zirconium disilicide (ZrSi2) in Cmcm, #63, B dopant on a Si site, the 4c Si site whose nearest neighbor is Si at 2.60 Å | r2SCAN (remark: not checked against measurements) | defect formation energy relative to the lowest-energy B site at the Si-rich limit where a native defect becomes spontaneous 1.40 eV
ruthenium monosilicide (RuSi) in Pm-3m, #221, defect pair of a Ru vacancy and B at an interstitial site | PBEsol (remark: not checked against measurements) | defect formation energy relative to the lowest-energy B site at the Ru-rich limit where a native defect becomes spontaneous 2.86 eV | defect formation energy relative to the lowest-energy B site at the Si-rich limit where a native defect becomes spontaneous 0.00 eV | formation energy relative to the most stable B site, at the midpoint of the chemical potential range 1.31 eV